DFT results

[r2SCAN+rVV10] zinc blende GaN with Be on 4.17% of the cation sites and Si on 4.17% of the cation sites, stress-free, one quasi-random Ga44Be2Si2N48 cell (remark: not checked against measurements): energy relative to the wurtzite phase = 17.3 meV per formula unit
[r²SCAN] rock salt-type ZnO:Li,Sc (4.17% Li, 4.17% Sc, relative to all cations), stress-free, one quasi-random Zn44Li2Sc2O48 cell (remark: the same calculation in r2SCAN+rVV10 missed its lab check): energy relative to the wurtzite phase = 155.5 meV per formula unit